{"compound": "Al4C2SeS", "space_group": "I-4, #82", "method": "HSE06", "E_f [eV atom⁻¹]": -0.6}